Calculated properties

Task: estimate the HISS result for a tantalum dopant on a hafnium site paired with hydrogen in an interstitial position in ordered Hf$_{0.5}$Zr$_{0.5}$O$_{2}$ (Pc) (N↑ − N↓ equivalent to 0 μB at q = 0 and 1 μB at q = -1, higher-lying local minimum at q = -1) (remark: the host also self-traps holes; such values missed their lab check).
Answer: PL band width W(0 K) for hole capture by the -1 state 0.57 eV